First-principles data

Hg2Zn3Te5 (space group Cm), neutral Hg-on-Te antisite (site 3 of 5), 30-atom cell, from the pure elements by r2SCAN+SOC (remark: doubtful: it includes the strain energy of another functional's geometry) -> formation energy 2.93 eV
tetragonal Sc$_{3}$Pd$_{2}$ (space group #123) by GGA-PBEsol -> V/N 18.7 Å3/atom
Pd10SeS (space group P-1) by PET-OMat-S (machine-learned potential) -> bulk elastic modulus 140 GPa
barium strontium zinc phosphide BaSrZnP2 (space group Cmc2_1, no. 36), (010) surface, 8.3 Å film by GGA-PBEsol -> specific surface energy 0.71 J m⁻²